First-principles data

Y3TaPd12 [P4/mmm] was studied in r2SCAN, where its free-carrier plasma frequency equals 3.45 eV, its root-mean-square Fermi velocity equals 6.63 ×10⁵ m/s, its resistivity–mean free path product (ρλ) equals 28.8 ×10⁻¹⁶ Ω m², its minimum plasma frequency equals 3.43 eV, its plasma frequency along the direction where it is highest equals 3.48 eV and its resistivity scaling figure of merit ρλ for the best axis equals 27.0 ×10⁻¹⁶ Ω m².
Within r2SCAN, Fe2 Hf3 Ru1 [No. 123] is found to have a ħω_p (intraband, unscreened) of 3.40 eV, a lowest of the three principal unscreened plasma energies of 3.03 eV, a lowest plasmon frequency of 13.06 eV, a solar absorptivity of the opaque material of 46 %, a visible light transmittance of a 10 nm film of 23 % and a hyperbolic spectral bandwidth Δ(ħω) of 0.00 eV.